{"compound": "InTi₂C", "space_group": "R3m, #160", "method": "r2SCAN+SOC", "calculated band gap [eV]": 0.00, "experiment": "InTi2C (P63/mmc): band gap = 0 eV (a metal, no gap)"}
{"compound": "Cd6S2Te3Se", "space_group": "P1", "method": "HISS", "calculated band gap [eV]": 1.83}
{"compound": "SrYAl₄", "space_group": "F4̄3m, #216", "method": "DFT-r2SCAN", "calculated band gap [eV]": 0.00}
{"compound": "GaBP2", "space_group": "P-4m2", "system": "at 8 GPa", "method": "r2SCAN+rVV10", "calculated band gap [eV]": 0.47}